Computed values

When InBa<sub>4</sub>SbO<sub>8</sub> (Cmmm, #65) is calculated with r2SCAN, the rigidity modulus is 52 GPa and the Young's modulus E is 133 GPa.
We ran r2SCAN on AlZn<sub>2</sub>Ti (P4/mmm, #123) and found that its rigidity modulus is 82 GPa and its Young's modulus E is 198 GPa.
We ran r2SCAN+rVV10 on Sc<sub>5</sub>As<sub>4</sub>Te (Immm, #71) and found that its rigidity modulus is 60 GPa and its Young's modulus E is 147 GPa.
We ran r2SCAN on Al<sub>4</sub>NiSr (Pmma, #51) and found that its rigidity modulus is 50 GPa and its Young's modulus E is 116 GPa.
In the lab, FeBO3 (R-3c) shows a shear modulus of 115.1 GPa (trigonal, 298 K, Hill average of single-crystal stiffnesses, Brillouin scattering). We ran r2SCAN+rVV10 on calcite-type FeBO3 (R-3c) and found that its rigidity modulus is 104 GPa and its Young's modulus E is 266 GPa.
We ran r2SCAN+rVV10 on ordered Cd<sub>0.5</sub>Zn<sub>0.5</sub>Se (Pna2<sub>1</sub>, #33) and found that its rigidity modulus is 20 GPa and its Young's modulus E is 55 GPa.
We ran r2SCAN+rVV10 on double perovskite PtZnLa<sub>2</sub>O<sub>6</sub> and found that its rigidity modulus is 56 GPa and its Young's modulus E is 150 GPa.
We ran r2SCAN on Au<sub>11</sub>Sr<sub>3</sub> (Immm, #71) and found that its rigidity modulus is 21 GPa and its Young's modulus E is 58 GPa.
We ran r2SCAN+rVV10 on TiGeSb (P4/nmm, #129) and found that its rigidity modulus is 89 GPa and its Young's modulus E is 211 GPa.
When Li2Sn2Se3 (C2/c) is calculated with r2SCAN, the rigidity modulus is 14 GPa and the Young's modulus E is 32 GPa.
When ordered Zr<sub>4.5</sub>Ti<sub>0.5</sub>In (Pmmm, #47) is calculated with PBEsol, the rigidity modulus is 35 GPa and the Young's modulus E is 95 GPa.
When Hf<sub>3</sub>MgN<sub>4</sub> (I4/mmm, #139) is calculated with r2SCAN, the rigidity modulus is 189 GPa and the Young's modulus E is 455 GPa.